Within r2SCAN on HSE06 geometries, a missing N atom (v_{N}) in sinoite (disilicon dinitride oxide) (charge 0, spin 1/2, about C1 symmetry, nucleus: Si with 1 O at 1.62 Å and 2 N at 1.72 to 1.74 Å, with the most spin) (remark: a lower, rearranged state exists; the state is in doubt) is found to have a net spin on the atom (in its Voronoi cell) of 0.399 electrons.

Interstitial Fe in 4H-SiC (P63mc) (4H polytype, charge 0, spin 1, about C3v symmetry, nucleus: Fe with 4 C at 1.83 to 2.05 Å and 6 Si at 2.21 to 2.33 Å, part of the defect and with the most spin) was studied in PBEsol on HSE06 geometries, where its net spin on the atom (in its Voronoi cell) equals 1.299 electrons.

N on Si's site next to Pt on Si's site in diamond cubic Si (Fd-3m) (charge 0, spin 1/2, about C1 symmetry, nucleus: Pt with 3 Si at 2.33 to 2.37 Å and 1 N at 2.48 Å, part of the defect and with the most spin) was studied in PBEsol on HSE06 geometries (remark: this charge is never the stable one), where its net spin on the atom (in its Voronoi cell) equals 0.188 electrons.

A substitutional Ta impurity at the Hf site (Ta_{Hf}) in baddeleyite-type hafnium oxide (charge 0, spin 1/2, about C1 symmetry, nucleus: Hf with 7 O at 2.05 to 2.25 Å, 3.44 Å from the atom with the most spin) was studied in DD-PBE0 on HSE06 geometries, where its net spin on the atom (in its Voronoi cell) equals 0.009 electrons.

The H-vacancy pair (H_{i}–v_{O}) in alpha-quartz silica (charge 0, spin 1/2, about C1 symmetry, nucleus: Si with 3 O at 1.62 to 1.64 Å, with the most spin) was studied in DD-PBE0 on HSE06 geometries (remark: this charge is never the stable one), where its net spin on the atom (in its Voronoi cell) equals 0.638 electrons.

The O-C pair (O_{i}–C_{N}) in β-silicon nitride (P6_3/m) (charge 0, spin 1/2, on the N site with 3 Si at a mean 1.74 Å, about Cs symmetry, nucleus: Si with 3 N at 1.71 to 1.74 Å and 1 C at 1.85 Å, 2.4 Å from the atom with the most spin) was studied in HSE06, where its net spin on the atom (in its Voronoi cell) equals 0.003 electrons, its net s spin on the atom (in its PAW sphere) equals -0.001 electrons, its net p spin on the atom (in its PAW sphere) equals -0.001 electrons and its net d spin on the atom (in its PAW sphere) equals 0.001 electrons.

The vacancy-vacancy pair (v_{P}–v_{Ga}) in GaP (gallium phosphide) (charge -1, spin 1/2, about Cs symmetry, nucleus: Ga with 4 P at 2.36 to 2.38 Å, 3.71 Å from the atom with the most spin, mean of 2 alike) was studied in HSE06 (remark: this charge is never the stable one), where its net spin on the atom (in its Voronoi cell) equals 0.008 electrons, its net s spin on the atom (in its PAW sphere) equals 0.002 electrons, its net p spin on the atom (in its PAW sphere) equals 0.004 electrons and its net d spin on the atom (in its PAW sphere) equals 0.002 electrons.

Within r2SCAN on HSE06 geometries, the H-P pair (H_{i}–P_{Si}) in zinc-blende SiGe (an ordered alloy, charge +1, spin 1/2, about C3v symmetry, nucleus: P with 1 H at 1.50 Å and 3 Ge at 2.37 to 2.38 Å, part of the defect, 3.35 Å from the atom with the most spin) (remark: this charge is never the stable one) is found to have a net spin on the atom (in its Voronoi cell) of 0.203 electrons.